Simulation summary

hybrid DFT (HSE06) run on barium cerium oxide (BaCeO3) (Pnma, #62), (001) face, thickness t = 12.4 Å finished: calculated energy band gap = 4.0 eV; vs lab value: bulk BaCeO3 (Pnma): optical gap = 3.1 eV (powder, onset of absorption edge, air-annealed, optical transmission)
DFT (LDA) run on WMo2 (I4/mmm, #139), (001) face, thickness t = 9.4 Å (remark: doubtful: it includes the strain energy of another functional's geometry) finished: surface energy γ = 3.6 J/m2
DFT (r2SCAN) run on FeB-type manganese monoboride (Pnma, #62), (001) face, thickness t = 8.1 Å (remark: doubtful) finished: workfunction = 4.6 eV
rev-vdW-DF2 run on Sb3GaSeS3Te2 (Cm) (remark: doubtful: the gap is so narrow that the bands may be inverted) finished: effective mass of electrons = 0.23 m_0